First-principles data

We ran PBEsol on a neutral Li vacancy in Heusler LiPd2Ge (Fm-3m) (32-atom cell, from the pure elements) and found that its energy of formation is 1.31 eV.
We ran SevenNet-l3i5 (machine-learned potential) on a neutral N vacancy defect (Vac_{N}) in AlY3N4 (P-43m) (supercell size: 32 atoms, reference: pure elements) and found that its energy of formation is 3.13 eV.
We ran PET-OMat-S (machine-learned potential) on a neutral interstitial Cu atom (Cu_{i}) in ZnSiN2 (zinc silicon nitride) (P3m1) (supercell size: 36 atoms, reference: pure elements) and found that its energy of formation is 2.33 eV.
We ran SevenNet-l3i5 (machine-learned potential) on a neutral W vacancy defect (Vac_{W}) (next to 3 Se and 3 Te) in Mo2W2SeTe7 (P3m1) (supercell size: 36 atoms, reference: pure elements) (remark: doubtful: it includes the strain energy of another functional's geometry) and found that its energy of formation is 1.95 eV.
When a neutral Te vacancy defect (Vac_{Te}) (site 1 of 5) in a sheet of Ge2Sb4Se3Te5 (supercell size: 28 atoms, reference: pure elements) is calculated with PBEsol, the energy of formation is 1.48 eV.
When a neutral Cs vacancy defect (Vac_{Cs}) in GaCsS2-mC16 (supercell size: 32 atoms, reference: pure elements) is calculated with r2SCAN+D3(BJ) (remark: doubtful: it includes the strain energy of another functional's geometry), the energy of formation is 4.53 eV.
When a neutral Pb-on-Se antisite in Pb3S2Se (P-3m1) (36-atom cell, from the pure elements) is calculated with WC (remark: doubtful: it includes the strain energy of another functional's geometry), the energy of formation is 3.10 eV.
When a neutral interstitial Cu atom (Cu_{i}) in Ge11Si (P3m1) (in the germanium-rich limit, using a cell of 36 atoms) is calculated with PBEsol, the energy of formation is 1.32 eV.
We ran PBE on a neutral O vacancy defect (Vac_{O}) (4-fold site) in A-lanthana (in the lanthanum-rich limit, using a cell of 30 atoms) (remark: doubtful: it includes the strain energy of another functional's geometry) and found that its energy of formation is 0.82 eV.
We ran PBEsol on a neutral Au vacancy defect (Vac_{Au}) in cuprite-type gold(I) oxide (in the gold-rich limit, using a cell of 24 atoms) and found that its energy of formation is -0.51 eV.
When a neutral interstitial B atom (B_{i}) in δ3-molybdenum mononitride (in the nitrogen-rich limit, using a cell of 32 atoms) is calculated with PBE, the energy of formation is 3.67 eV.
We ran MACE-MPA-0 (machine-learned potential) on a neutral As vacancy defect (Vac_{As}) (site 3 of 3) in ordered AlP0.5As0.5 (Cm) (supercell size: 48 atoms, reference: pure elements) and found that its energy of formation is 3.34 eV.
We ran PBE on neutral antisite Ge on the Si sublattice (Ge_{Si}) in ordered Ge0.75Si0.25 (P-4m2) (in the germanium-rich limit, using a cell of 32 atoms) and found that its energy of formation is 0.01 eV.
When a neutral Si vacancy defect (Vac_{Si}) (site 2 of 2) in ZrHfSi2O8 (I-4m2) (supercell size: 36 atoms, reference: pure elements) is calculated with r2SCAN, the energy of formation is 16.01 eV.
We ran PBE+D4 on a neutral interstitial N atom (N_{i}) in fcc copper (supercell size: 27 atoms, reference: pure elements) (remark: doubtful: it includes the strain energy of another functional's geometry) and found that its energy of formation is 2.27 eV.
We ran PBE on a neutral Al vacancy defect (Vac_{Al}) (site 5 of 8) in ordered AlP0.375As0.625 (Cm) (supercell size: 32 atoms, reference: pure elements) and found that its energy of formation is 4.54 eV.
When the neutral C self-interstitial (C_{i}) in NbTaCN (R3m) (supercell size: 28 atoms, reference: pure elements) is calculated with LDA (remark: doubtful: it includes the strain energy of another functional's geometry), the energy of formation is 4.27 eV.
We ran PET-OMAD-S (machine-learned potential) on a neutral Te vacancy defect (Vac_{Te}) (site 1 of 2) in Hg3SeTe2 (P3m1) (supercell size: 24 atoms, reference: pure elements) and found that its energy of formation is 1.60 eV.
When a neutral O vacancy (site 2 of 3) in PbSn3O8 (Cmmm) (24-atom cell, from the pure elements) is calculated with PBEsol, the energy of formation is 2.54 eV.
When neutral antisite W on the Se sublattice (W_{Se}) in WSeTe (P-6m2) (supercell size: 24 atoms, reference: pure elements) is calculated with r2SCAN+rVV10 (remark: doubtful: it includes the strain energy of another functional's geometry), the energy of formation is 6.09 eV.
When a neutral In vacancy defect (Vac_{In}) (site 3 of 3) in AlIn5Sb6 (Pmm2) (supercell size: 24 atoms, reference: pure elements) is calculated with PBEsol (remark: doubtful), the energy of formation is 2.12 eV.
When neutral antisite As on the Sb sublattice (As_{Sb}) in GaBAsSb (R3m) (supercell size: 28 atoms, reference: pure elements) is calculated with LDA, the energy of formation is -0.03 eV.
We ran LDA on neutral antisite Se on the S sublattice (Se_{S}) in ordered HgS0.5Se0.5 (P-4m2) (supercell size: 32 atoms, reference: pure elements) (remark: doubtful: it includes the strain energy of another functional's geometry) and found that its energy of formation is 0.12 eV.
We ran AM05 on a neutral Th vacancy defect (Vac_{Th}) in Th2N2Se (I4/mmm) (supercell size: 25 atoms, reference: pure elements) (remark: doubtful: it includes the strain energy of another functional's geometry) and found that its energy of formation is 12.03 eV.